Simulation summary

Task: estimate the r²SCAN+U result for monoclinic NaFeAs$_2$O$_7$ (space group No. 5).
Answer: max. atomic moment 4.05 μB, spontaneous magnetization 0.00 T and magnetic energy difference ΔE = E$_{other}$ − E$_{FM}$ (lowest-energy other order) -18 meV per magnetic atom

Q: What does HSE06+D3 give for orthorhombic As$_4$S$_3$ (space group No. 62)?
A: The magnetic moment per atom is 0.00 Bohr magnetons per atom.

Q: What does r²SCAN+rVV10 give for rhombohedral bismuth scandium oxide BiScO$_3$ (space group No. 161)?
A: The magnetic moment per atom is 0.00 Bohr magnetons per atom.

Task: estimate the PBEsol, harmonic result for hexagonal NdPt$_3$Al$_2$ intermetallic (space group No. 191).
Answer: lowest zone-centre optic phonon wavenumber calculated with PBEsol (negative when imaginary) -31 1/cm, PBEsol maximum zone-center phonon frequency without the nonanalytic term 388 1/cm, PBEsol-calculated frequency of the lowest-lying cell-doubling phonon (negative for an unstable mode) -16 1/cm, PBEsol frequency of the most unstable phonon mode (negative, or 0 if no mode is unstable) -31 1/cm and maximum phonon frequency (PBEsol) 429 1/cm

Q: What does r²SCAN+rVV10 give for CuScSeS (space group C2/m)?
A: The density ρ is 4.72 g cm⁻³, the energy above the lowest-energy combination of other phases is 3 meV atom⁻¹ and the cohesive energy (E$_{coh}$) is 4.92 eV atom⁻¹.

Task: estimate the r2SCAN result for a dilute P impurity in α-WB (space group No. 141).
Answer: solution energy of P 2.00 eV, solution energy of P at the solubility limit 2.81 eV and change in supercell volume due to one P atom 6.4 Å³

Q: What does r²SCAN+rVV10 give for rhombohedral scandium zirconium telluride ScZr$_4$Te$_8$ (space group No. 166)?
A: The bulk modulus B is 48 GPa.

Task: estimate the HSE06 result for tetragonal Ag$_2$HgSiTe$_4$ (space group No. 82) (carriers: holes).
Answer: HSE06 hole effective mass along the lightest direction 0.47 mₑ, largest principal hole effective mass (HSE06) 0.55 mₑ, assured DOS mass m$_d$* for holes from HSE06 0.82 mₑ, HSE06 hole complexity factor 2.0, assured HSE06 complexity factor for holes 2.0 and smallest HSE06 direct gap between the top two valence bands near the band edge 0.00 eV